Calculated properties

Q: What does GGA-PBE give for ordered CuSe0.5S1.5 [Pm]?
A: The mass density is 4.758 g/cm³, the mean nearest-neighbour (NN) spacing is 2.218 Å, the length of lattice vector a is 4.803 Å, the cell parameter along the b axis is 3.667 Å, the lattice parameter c is 5.990 Å and the lattice angle β of the conventional cell is 90.17 °.

Task: estimate the GGA-PBE result for Ga5 N2 P1 Sb2 [Cm].
Answer: mass density 5.520 g/cm³, mean nearest-neighbour (NN) spacing 2.188 Å, length of lattice vector a 19.71 Å, cell parameter along the b axis 3.733 Å, lattice parameter c 5.540 Å and lattice angle β of the conventional cell 106.0 °

Q: What does GGA-PBEsol give for Mg3Cd4Hg2Zn3S12 [P31m]?
A: The mass density is 4.547 g/cm³, the mean nearest-neighbour (NN) spacing is 2.423 Å, the length of lattice vector a is 6.939 Å, the lattice parameter c is 13.18 Å, the mean Cd–neighbor distance (4 nearest neighbors) is 2.503 Å and the mean Hg–neighbor distance (4 nearest neighbors) is 2.526 Å.

Q: What does GGA-PBE give for Hf1 O8 Si1 Ti1 Zr1 [I-4m2]?
A: The mass density is 5.566 g/cm³, the mean nearest-neighbour (NN) spacing is 1.794 Å, the length of lattice vector a is 6.744 Å, the lattice parameter c is 6.214 Å, the mean Si–neighbor distance (4 nearest neighbors) is 1.650 Å and the mean Ti–neighbor distance (4 nearest neighbors) is 1.801 Å.

Task: estimate the GGA-PBE result for Ag1 Ti3 [Imm2].
Answer: mass density 6.040 g/cm³, mean nearest-neighbour (NN) spacing 2.803 Å, length of lattice vector a 2.930 Å, cell parameter along the b axis 9.342 Å, lattice parameter c 5.052 Å and mean Ti–neighbor distance (12 nearest neighbors) 2.909 Å

Q: What does GGA-PBEsol give for InAlO3 [Cm]?
A: The mass density is 5.525 g/cm³, the mean nearest-neighbour (NN) spacing is 1.902 Å, the length of lattice vector a is 12.01 Å, the cell parameter along the b axis is 3.101 Å, the lattice parameter c is 6.401 Å and the lattice angle β of the conventional cell is 106.8 °.

Task: estimate the GGA-PBE result for Ni1 Pt3 Zn2 [C2/m].
Answer: mass density 15.10 g/cm³, mean nearest-neighbour (NN) spacing 2.652 Å, length of lattice vector a 8.175 Å, cell parameter along the b axis 3.972 Å, lattice parameter c 5.376 Å and lattice angle β of the conventional cell 102.6 °

Task: estimate the DFT-LDA result for Ge1 Pd1 Pt1 Si1 [Cm].
Answer: mass density 11.08 g/cm³, mean nearest-neighbour (NN) spacing 2.427 Å, length of lattice vector a 12.03 Å, cell parameter along the b axis 7.168 Å, lattice parameter c 5.593 Å and lattice angle β of the conventional cell 90.15 °